DFT results

YIrGe2 (space group Immm) by r2SCAN meta-GGA => D_calc 9.34 g/cc, decomposition energy (negative if stable) -29 meV per atom, atomisation energy per atom 5.63 eV per atom, Fermi-level density of states 0.29 per eV per atom